SiMe2Cl2 adsorbed on bare Cu(111) (adsorbed without dissociation, 1.14/nm²) was studied in r2SCAN+rVV10 (remark: at best metastable, as a reacted form is lower in r2SCAN+rVV10), where its shortest interfacial Cl-Cu bond, adsorbate Cl to substrate Cu equals 2.93 Å and its maximum change in Si–Cl bond length upon adsorption equals 0.013 Å.